First-principles data

Crystal; Space group; Theory; Remark; Result
NbReMo2Se8; Pmm2; rVV10; without LO-TO splitting; highest-frequency Γ mode without LO–TO splitting 310 cm-1
Pb5SSe3Te; R3m; DFT (r2SCAN); -; "lattice parameter a 4.390 Å; lattice parameter c 53.72 Å; ρ 7.960 g/cm3; avg. NN distance r_NN 3.080 Å"